Computed values

When HfNbSe4 (P2/m) is calculated with rVV10, the density of states within about 0.2 eV of the Fermi energy is 0.474 states/eV per atom, the shear modulus (VRH average) is 25.90 GPa, the polycrystalline Young's modulus (Hill) is 63.78 GPa and the Hill-averaged Poisson ratio is 0.231.

We ran HSE06 on AgPS (Pnma) (at 3 GPa) and found that its cell volume per atom is 20.0 Å3/atom.

When tetragonal barium zirconium oxide Ba4Zr3O10 (I4/mmm, #139) is calculated with MACE-MPA-0 (machine-learned potential), the cell volume per atom is 16.3 Å3/atom.

When Ca2ScTaO6 (P4/mmm) is calculated with HSE06, the theoretical min. direct gap is 4.589 eV.

When Heusler ScCu2In (Fm-3m) is calculated with r2SCAN, the minimum optical phonon frequency ω_min at the Γ point (imaginary modes negative) is 116.3 cm⁻¹.

We ran LDA on trigonal lead magnesium selenide Pb2MgSe3 (P-3m1, #164) and found that its cell volume per atom is 24.9 Å3/atom.

We ran TM on orthorhombic Ba-Au-Zn compound Ba2Au2Zn (Immm, #71) and found that its theoretical energy gap is 0.00 eV.

We ran SCAN on tetragonal InAl2P2Sb (I-4m2, #119) (under 8 GPa) and found that its cell volume per atom is 22.6 Å3/atom.

When rhombohedral Pb2Ge2SeTe3 (R-3m, #166) is calculated with HSE06 (remark: doubtful), the electron effective mass m* is 0.12 m0.

We ran PBEsol on cubic Mg-Ti-Pt-Cu compound MgTiPtCu (F-43m, #216) and found that its E_form is -0.52 eV/atom.

We ran HSE06 on ZrSn3S5Se3 (R3m) and found that its theoretical min. direct gap is 1.069 eV and its reciprocal of the direction-averaged inverse hole effective mass is 0.541 m0.

When CaScPt2Al (I-4m2) is calculated with r2SCAN, the phonon-limited basal-plane resistivity at room temperature is 22.66 μΩ cm, the phonon resistivity ρph parallel to c at room temperature is 21.62 μΩ cm, the λep is 0.315 and the conduction-electron mean free path at room temperature is 7.617 nm.

When cubic Mg-Zr-Ir-Tl compound MgZrIrTl (F-43m, #216) is calculated with CAM-B3LYP (remark: without LO-TO splitting), the top zone-centre optical mode is 278 cm⁻¹.

When Ta4FeCo (I422) is calculated with r2SCAN, the minimum optical phonon frequency ω_min at the Γ point (imaginary modes negative) is 86.85 cm⁻¹.

When FePb2 (P42/mnm) is calculated with HSE06 (remark: not the ground state; doubtful: the cell isn't fully relaxed), the minimum optical phonon frequency ω_min at the Γ point (imaginary modes negative) is -28.51 cm⁻¹.

When tetragonal rubidium lithium calcium selenide RbLiCaSe2 (I-4m2, #119) is calculated with HSE06, the cell volume per atom is 31.3 Å3/atom.